DFT results

crystal	symmetry	system	method	result
(110) niobium diarsenide surface	C2/m	12.4 Å thick film	PBEsol	avg. NN distance r$_{NN}$ 2.587 Å; film thickness measured between the outermost atomic centers 11.51 Å; minimum interatomic distance 2.443 Å
FeB-type TiSi	Pnma	(001) surface, 9.9 Å film	PBEsol	avg. NN distance r$_{NN}$ 2.449 Å; film thickness measured between the outermost atomic centers 9.116 Å; minimum interatomic distance 2.367 Å
FePdSi4	R-3m	(11-20) surface, 5.6 Å film	PBEsol	avg. NN distance r$_{NN}$ 2.298 Å; film thickness measured between the outermost atomic centers 3.896 Å; minimum interatomic distance 2.261 Å
Li4MgHg2Ge	R3m	(11-20) surface, 11.4 Å film	PBEsol	avg. NN distance r$_{NN}$ 2.704 Å; film thickness measured between the outermost atomic centers 9.450 Å; minimum interatomic distance 2.603 Å
(11$\bar{2}$0) HfWN$_{2}$ surface	P$\bar{6}$m2	5.8 Å thick film	PBEsol	avg. NN distance r$_{NN}$ 2.081 Å; film thickness measured between the outermost atomic centers 4.489 Å; minimum interatomic distance 1.998 Å
(001) monoclinic hafnium oxide surface	P2$_{1}$/c	7.9 Å thick film	PBE	avg. NN distance r$_{NN}$ 2.001 Å; film thickness measured between the outermost atomic centers 7.276 Å; minimum interatomic distance 1.980 Å
ReAg$_{2}$Cl$_{6}$	R$\bar{3}$	2D sheet, thickness 1 layer	rev-vdW-DF2	avg. NN distance r$_{NN}$ 2.441 Å; vertical distance between the top and bottom atoms 2.768 Å; a 6.624 Å
(110) silver indium telluride chalcopyrite surface	-	4.5 Å thick film	LDA	avg. NN distance r$_{NN}$ 2.683 Å; film thickness measured between the outermost atomic centers 3.213 Å; minimum interatomic distance 2.645 Å
alpha-cristobalite-like CO2	P41212	(100) surface, 4.1 Å film	PBE	avg. NN distance r$_{NN}$ 1.250 Å; film thickness measured between the outermost atomic centers 5.185 Å; minimum interatomic distance 1.193 Å
CrNbSe4	P2/m	sheet, 1 layer	rev-vdW-DF2	avg. NN distance r$_{NN}$ 2.516 Å; vertical distance between the top and bottom atoms 3.264 Å; a 3.461 Å; b-axis length 5.887 Å
NbO	Pm-3m	(110) surface, 10.9 Å film	PBEsol	avg. NN distance r$_{NN}$ 2.059 Å; film thickness measured between the outermost atomic centers 8.943 Å; minimum interatomic distance 2.020 Å
Fe$_{2}$AsCl	P4mm	2D sheet, thickness of 2 layers	rev-vdW-DF2	avg. NN distance r$_{NN}$ 2.426 Å; vertical distance between the top and bottom atoms 9.505 Å; average spacing between neighboring layers 6.059 Å
(0001) C40 vanadium disilicide surface	-	6.3 Å thick film	PBEsol	avg. NN distance r$_{NN}$ 2.481 Å; film thickness measured between the outermost atomic centers 4.339 Å; minimum interatomic distance 2.433 Å
(110) L10 CuNi surface	P4/mmm	5.2 Å thick film	PBEsol	avg. NN distance r$_{NN}$ 2.437 Å; film thickness measured between the outermost atomic centers 3.490 Å; minimum interatomic distance 2.417 Å
Ru2IrAg	Pmmm	(110) surface, 6.7 Å film	PBE	avg. NN distance r$_{NN}$ 2.642 Å; film thickness measured between the outermost atomic centers 4.905 Å; minimum interatomic distance 2.554 Å
In4Ga2Se3S3	-	sheet	PBE	avg. NN distance r$_{NN}$ 2.520 Å; vertical distance between the top and bottom atoms 5.310 Å; a 3.896 Å; b-axis length 20.25 Å; average bond length from Se to its 3 closest atoms 2.603 Å; average bond length from S to its 3 closest atoms 2.508 Å
Ga	Cmce	(010) surface, 15.5 Å film	PBE	avg. NN distance r$_{NN}$ 2.632 Å; film thickness measured between the outermost atomic centers 13.81 Å; minimum interatomic distance 2.581 Å
(010) Zn$_{2}$HfSnO$_{6}$ surface	P2$_{1}$/c	5.4 Å thick film	PBEsol	avg. NN distance r$_{NN}$ 1.941 Å; film thickness measured between the outermost atomic centers 5.307 Å; minimum interatomic distance 1.869 Å
2H-ScCuO2	P63/mmc	(11-20) surface, 8.0 Å film	PBEsol	avg. NN distance r$_{NN}$ 1.868 Å; film thickness measured between the outermost atomic centers 6.273 Å; minimum interatomic distance 1.801 Å
1T-VTe2	P-3m1	sheet, 3 layers	PBE+D3(BJ)	avg. NN distance r$_{NN}$ 2.674 Å; vertical distance between the top and bottom atoms 16.36 Å; average spacing between neighboring layers 6.442 Å
Hf$_{2}$ZrSe$_{3}$Te$_{3}$	Cm	2D sheet, thickness of 2 layers	PBE+D3(BJ)	avg. NN distance r$_{NN}$ 2.736 Å; vertical distance between the top and bottom atoms 10.14 Å; average spacing between neighboring layers 6.415 Å
MoCoSi	-	(110) film, about 8 Å thick (on the ordered crystal's own axes), with Ir for the outermost Co	PBE	avg. NN distance r$_{NN}$ 2.376 Å; vertical distance between the top and bottom atoms 6.362 Å; nearest-neighbour separation between a substitutional atom and the host film 2.370 Å
Hf2NbN3	Immm	(001) surface, 19.0 Å film	PBEsol	avg. NN distance r$_{NN}$ 2.196 Å; film thickness measured between the outermost atomic centers 17.31 Å; minimum interatomic distance 2.142 Å
(001) BaNi$_{2}$As$_{2}$ surface	C2/m	4.0 Å thick film	PBE	avg. NN distance r$_{NN}$ 2.462 Å; film thickness measured between the outermost atomic centers 2.824 Å; minimum interatomic distance 2.290 Å